Calculated properties

CaNiSb₂ (P4/nmm, No. 129) by r²SCAN -> lattice constant a 4.342 Å, lattice constant c 9.939 Å, density 6.068 g/cm³, mean distance to the nearest neighbour 2.845 Å, shortest distance between two atoms 2.518 Å
Hf₃Ta₄NbC₈ (Cm, No. 8), oxygen-for-carbon substitution (O_C) (site 2 of 8), 1/24 substitution by r²SCAN -> lattice constant a 5.545 Å, lattice constant b 3.201 Å, lattice constant c 21.01 Å, mean distance from the doped site to its 6 nearest neighbours 2.380 Å, change in volume per atom 0.184 %
MgCu₂V₂O₈ (C2/m, No. 12), niobium-for-vanadium substitution (Nb_V), 1/4 substitution by GGA-PBEsol (remark: not the ground state) -> lattice constant a 10.12 Å, lattice constant b 5.739 Å, lattice constant c 6.091 Å, mean distance from the doped site to its 4 nearest neighbours 1.910 Å, change in volume per atom 1.775 %
Ta₂NbW₃ (C2/m, No. 12), molybdenum-for-tantalum substitution (Mo_Ta) (site 2 of 3), 1/12 substitution by r²SCAN -> lattice constant a 4.551 Å, lattice constant b 13.68 Å, lattice constant c 6.447 Å, mean distance from the doped site to its 8 nearest neighbours 2.763 Å, change in volume per atom -0.386 %
ScInZnSe₃ (P2₁/m, No. 11) by r²SCAN -> lattice constant a 7.997 Å, lattice constant b 3.933 Å, lattice constant c 10.62 Å
BiGaO₃ (R-3, No. 148) by r²SCAN -> lattice constant a 5.128 Å
TaNbC (P3m1) by r²SCAN -> lattice constant a 3.123 Å, lattice constant c 4.963 Å, density 11.32 g/cm³, mean distance to the nearest neighbour 2.192 Å, shortest distance between two atoms 2.187 Å
WTiMo₂Se₈ (Cm, No. 8), sulfur-for-selenium substitution (S_Se) (site 4 of 8), 1/16 substitution by r2SCAN+D3(BJ) -> lattice constant a 26.32 Å, lattice constant b 3.323 Å, lattice constant c 5.793 Å, mean distance from the doped site to its 3 nearest neighbours 2.390 Å, change in volume per atom -0.730 %
Sc₄Ag₂ZnGa (R-3m, No. 166), magnesium-for-scandium substitution (Mg_Sc) (next to 4 Ag, 3 Ga and 1 Zn), 1/16 substitution by r²SCAN -> lattice constant a 4.772 Å, lattice constant c 23.45 Å, mean distance from the doped site to its 8 nearest neighbours 2.940 Å, change in volume per atom -0.533 %
InGaPSb (Cm), Cd substituting for In (next to 1 P and 3 Sb), 1 in 9 by r²SCAN -> lattice constant a 14.13 Å, lattice constant b 4.194 Å, lattice constant c 12.14 Å, mean distance from the doped site to its 4 nearest neighbours 2.695 Å, change in volume per atom -0.434 %
Mg₆Ir (Cmcm, No. 63) by r²SCAN -> lattice constant a 8.383 Å, lattice constant b 7.383 Å, lattice constant c 9.138 Å
InGaSSe (C2/m, No. 12), lead-for-gallium substitution (Pb_Ga), 1/6 substitution by r2SCAN+D3(BJ) -> lattice constant a 11.18 Å, lattice constant b 3.889 Å, lattice constant c 9.692 Å, mean distance from the doped site to its 4 nearest neighbours 2.816 Å, change in volume per atom 0.837 %
triiron tetraselenide (Fe₃Se₄) (R-3, No. 148), phosphorus-for-selenium substitution (P_Se) (4-fold site), 1/16 substitution by GGA-PBEsol -> lattice constant a 8.959 Å, lattice constant c 10.10 Å, mean distance from the doped site to its 4 nearest neighbours 2.221 Å, change in volume per atom -1.515 %
triniobium octabromide (Nb₃Br₈), tungsten-for-niobium substitution (W_Nb) in a sheet, 1/9 substitution by r²SCAN -> lattice constant a 7.101 Å, height between the outermost atoms 3.820 Å, mean distance from the doped site to its 8 nearest neighbours 2.655 Å, change in area per atom -0.818 %
Pd₃InSn₂ (Cmcm, No. 63) by r²SCAN -> lattice constant a 12.37 Å, lattice constant b 7.017 Å, lattice constant c 5.567 Å, density 9.229 g/cm³, mean distance to the nearest neighbour 2.731 Å, shortest distance between two atoms 2.724 Å
Hf4IrAu (P4/mmm) by r²SCAN -> lattice constant a 3.240 Å, lattice constant c 11.16 Å, density 15.64 g/cm³, mean distance to the nearest neighbour 2.897 Å, shortest distance between two atoms 2.830 Å
HfTaNbN3 (P3m1) by r²SCAN -> lattice constant a 3.007 Å, lattice constant c 16.74 Å
ReB2-type tungsten diboride by r²SCAN -> lattice constant a 2.927 Å, lattice constant c 7.726 Å, density 11.90 g/cm³, mean distance to the nearest neighbour 1.949 Å, shortest distance between two atoms 1.801 Å; vs measured: WB2 (hexagonal): density 12.75 g/cm³
CaZn₃F₈ (Cm, No. 8) by r²SCAN -> lattice constant a 12.44 Å, lattice constant b 3.901 Å, lattice constant c 6.498 Å
HgZn₂S₃ (Pmm2, No. 25) by HSE -> lattice constant a 3.933 Å, lattice constant b 11.86 Å, lattice constant c 5.606 Å
B2 CoFe (Pm-3m) by r²SCAN -> lattice constant a 2.837 Å; vs measured: a = 2.856 Å (wairauite)
Ba₂SrInO (P4/mmm, No. 123) by r²SCAN -> lattice constant a 5.572 Å, lattice constant c 5.106 Å
AgGa₆ (P4/mmm, No. 123) by r²SCAN -> lattice constant a 3.978 Å, lattice constant c 8.071 Å
alpha-PbO2-type magnesium fluoride by HSE -> lattice constant a 4.599 Å, lattice constant b 5.566 Å, lattice constant c 5.055 Å